Simulation summary

We ran r2SCAN meta-GGA on KH₂PO₃Te (Cm) and found that its formation energy per atom is -1.50 eV/atom.

When NbW₂Al (I4₁/amd) is calculated with optB88-vdW (remark: doubtful: it includes the strain energy of another functional's geometry), the formation energy per atom is 0.11 eV/atom.

We ran r2SCAN meta-GGA on Ti₃W (Immm) and found that its formation energy per atom is 0.03 eV/atom.

When HfPt₂Se₃Te₃ (Cm) is calculated with MS1 (remark: doubtful: it includes the strain energy of another functional's geometry), the formation energy per atom is -0.56 eV/atom.

We ran HSE06 hybrid DFT on Sr₃HfMn₂O₉ (P3̄m1) and found that its formation energy per atom is -2.71 eV/atom.

We ran SOGGA on Hf₅Mn₄Cu (P4/mmm) (remark: doubtful: it includes the strain energy of another functional's geometry) and found that its formation energy per atom is -0.06 eV/atom.

We ran optPBE-vdW on V₂CrN (P6₃/mmc) (remark: doubtful: it includes the strain energy of another functional's geometry) and found that its formation energy per atom is -0.52 eV/atom.

When Y₃As₄ (I4̄3d) is calculated with MS0 (remark: doubtful: it includes the strain energy of another functional's geometry), the formation energy per atom is -1.16 eV/atom.

We ran GGA-PBEsol on Co₃Pt₂Ni₃ (R3̄m) and found that its formation energy per atom is 0.10 eV/atom.

We ran DFT-LDA on TiNbRu₃Al₃ (Pmm2) (remark: doubtful: it includes the strain energy of another functional's geometry) and found that its formation energy per atom is -0.38 eV/atom.

When LuAu₃As₂ (C2/m) is calculated with optPBE-vdW (remark: doubtful: it includes the strain energy of another functional's geometry), the formation energy per atom is -0.27 eV/atom.

When Ru₃Ag₂Co₇ (P3m1) is calculated with SevenNet-0 (machine-learned potential), the formation energy per atom is 0.24 eV/atom.

We ran BEEF-vdW on Sc2Hf3N4 (P-3m1) (remark: doubtful: it includes the strain energy of another functional's geometry) and found that its formation energy per atom is -1.66 eV/atom.

We ran DFT-LDA on Nb₃Ru₄Cu (I4/mmm) (remark: doubtful: it includes the strain energy of another functional's geometry) and found that its formation energy per atom is -0.20 eV/atom.

When Sr2GaSiP (P21/m) is calculated with DFT-LDA (remark: doubtful: it includes the strain energy of another functional's geometry), the formation energy per atom is -0.71 eV/atom.

When LuFeSi (Cmcm) is calculated with mBEEF (remark: doubtful), the formation energy per atom is -0.49 eV/atom.

When HfTi3MoC5 (R3m) is calculated with r2SCAN meta-GGA, the formation energy per atom is -0.86 eV/atom.

When ordered Mg₀.₅Zn₀.₅Pd (Fm3̄m) is calculated with DFT-LDA, the formation energy per atom is -0.68 eV/atom.

We ran RPA@PBEsol on Au3Si (Pm-3m) (remark: doubtful: it includes the strain energy of another functional's geometry) and found that its formation energy per atom is 0.22 eV/atom.

When Rh2Al3 (P-3m1) is calculated with TPSS (remark: doubtful: it includes the strain energy of another functional's geometry), the formation energy per atom is -0.77 eV/atom.

We ran GAM on CsGeBi (P63mc) and found that its formation energy per atom is -0.11 eV/atom.

When Cs2SrTe2 (Ibam) is calculated with r2SCAN meta-GGA, the formation energy per atom is -1.49 eV/atom.

When CoAu₂In (Pmmm) is calculated with DFT-LDA, the formation energy per atom is 0.03 eV/atom.

When HfSnPt₂Se₈ (P2/m) is calculated with revTPSS (remark: doubtful: it includes the strain energy of another functional's geometry), the formation energy per atom is -0.58 eV/atom.